Calculations on the surface reaction WCl₆(ads) + Al(ads) → WCl₅(ads) + AlCl(ads) on W(110) with optB88-vdW//rev-vdW-DF2 (remark: the same calculation in rev-vdW-DF2 missed its lab check; a lower minimum lies just before the saddle; the saddle is mainly another motion than the bond's breaking; further bonds break past the saddle; the top lies below the separated reactants or products) yield a reaction barrier referenced to the separately adsorbed reactants of -0.08 eV. Calculations on Ba-doped polar orthorhombic HfO₂ (Pca2₁) with Ba on 3.12% of cation sites and charge-compensating vacancies on 1.56% of O sites (no applied stress, Hf₃₁BaO₆₃ quasirandom supercell (one configuration), homogeneous reversal via polar-spacer layer interchange) with PBEsol (remark: not checked against measurements) yield a ΔE between final and initial polarization states, E_final − E_initial, with dopants kept on their original sites of 27.2 meV per formula unit and a ferroelectric polarization Ps along c, half of the total reversal 2P_s of 49.3 μC/cm2. With PBEsol, we obtain for polar orthorhombic (Pca21) HfO2 with Ti on 6.25% of the cation sites ((111) film at +1% biaxial strain, one quasi-random Hf30Ti2O64 cell, uniform polarization reversal through the tetragonal structure) (remark: the same calculation in r2SCAN+rVV10 missed its lab check; the tetragonal structure is distorted; real films switch at far lower fields) a homogeneous-switching coercive field from the path's steepest slope, forward of 14.1 MV/cm and an intrinsic coercive field from the maximum slope of the switching path, backward of 21.5 MV/cm. Calculations on the hydrogen–bromine neutral-atom pair in isolation (lowest-lying state found, taken as positive with the positive pole at Br) with scalar-relativistic r²SCAN yield a dipole moment μ at an interatomic distance of 0.6 Å of -0.69 D, a dipole moment μ at an interatomic distance of 0.7 Å of -0.71 D, a dipole moment μ at an interatomic distance of 0.8 Å of -0.70 D, a dipole moment μ at an interatomic distance of 0.9 Å of -0.68 D, a dipole moment μ at an interatomic distance of 1 Å of -0.68 D and a dipole moment μ at an interatomic distance of 1.1 Å of -0.70 D. Calculations on an O atom (bonded to 4 Zn at 1.85 to 2.02 Å) in non-crystalline Ga-Zn oxide of metal composition Ga:Zn = 1:2 (non-defective cell, melt-quench realization 1) with HSE06 on r²SCAN geometries (remark: such values missed their lab check; a learned potential made the glass) yield an electric quadrupole coupling constant C_Q of the O-17 nucleus of 2.15 MHz. Calculations on the splitting of the silicon–hydrogen bond of Si(GeH₃)₂(OH)–H (a cluster mimicking SiGe) by HF dissolved in water (with 3 extra explicit water molecules and 1 M etchant, via an associative route) with LC-ωPBE-D3(BJ)/SMD//B3LYP-D4 (remark: this method missed its lab check; the change with temperature is unreliable) yield a common logarithm of the transition-state theory (TST) rate per bond per second in 1 molar etchant at 80 °C of 0.8. Calculations on a single Cu adatom on clean InAs(110) with r²SCAN+rVV10 (remark: this method missed its lab check on metal adatoms; one such structure, met by chance) yield an E_ads relative to the isolated atom, incorporated or surface-restructured configuration of -2.721 eV. With LDA, we obtain for layered hexagonal (held flat) Al0.75Sc0.25N with Hf on 18.8% of the cation sites and compensating vacancies on 6.25% of the cation sites (stress-free, one quasi-random Al24Sc12Hf9N48 cell) (remark: not checked against measurements) a lattice constant a of 3.464 angstrom and a c-axis length of 4.325 angstrom. With transition-state theory on rev-vdW-DF2//r²SCAN+rVV10, we obtain for bis(cyclopentadienyl)dimethylhafnium adsorbed on a full inhibitor layer of trimethoxy(propyl)silane (bound by Si(nPr)(OMe)3 + H* → SiC5H13O2* + CH4O; 2.8 per nm²) on a-SiO₂ (4.1 OH/nm²) (1.45 nm² supercell, gas pressure 10 Pa) (remark: not checked against measurements; one patch of a glass that a learned potential made; the slab has a lower form; with estimated vibrations) a log10 of the equilibrium fractional coverage by the intact molecule at 250 °C, ignoring reactions of -9.4. With r²SCAN with spin–orbit coupling, we obtain for orthorhombic Li₂Tl (space group Cmcm, No. 63) (r2SCAN-optimized geometry with lattice parameters a < c < b) a G/A (ballistic) across (111) of 0.464 ×10¹⁵ S/m². Calculations on the reaction MoO2Cl* + H2 → MoHO2* + HCl on hydroxylated monoclinic ZrO2(-111), with 4.5 bridging OH per nm², carrying the product of O-H* + MoO2Cl2 → O-MoO2Cl* + HCl (1.33 nm² supercell, gas pressure 10 Pa) with transition-state theory on HSE06-D3(BJ)//r²SCAN+rVV10 (remark: not checked against measurements; the precursor's own reaction is doubtful) yield a base-10 logarithm of the per-site net rate in s⁻¹ at 150 °C, assuming no competing reactions of -15.4, a base-10 logarithm of the per-site net rate in s⁻¹ at 250 °C, assuming no competing reactions of -12.0, a base-10 logarithm of the per-site net rate in s⁻¹ at 350 °C, assuming no competing reactions of -9.6 and a base-10 logarithm of the per-site net rate in s⁻¹ at 450 °C, assuming no competing reactions of -7.9. Calculations on wurtzite Al0.67Sc0.33N with In on 4.17% of the cation sites (stress-free, one quasi-random Al30Sc16In2N48 cell, uniform polarization reversal through the layered hexagonal structure) with r²SCAN+rVV10 yield a mean anion displacement between the two polarization states, relative to the cations of 1.068 angstrom and an effective charge of an anion over its travel of -3.02 e.